## Ir(111)-(2×2) with 0.25 ML of O in fcc sites, surface Ir atom (bonded to 9 Ir, and to F of the adsorbate; 1.2 Å below the adsorbate-free surface's top heavy atom) beside adsorbed atomic F, adsorbed at an areal density of 0.98/nm²
r2SCAN on r2SCAN+rVV10 geometries results
Bader charge of Ir (ground state): 0.32 e
Bader charge of Ir (with the core hole, counting its charge): 0.13 e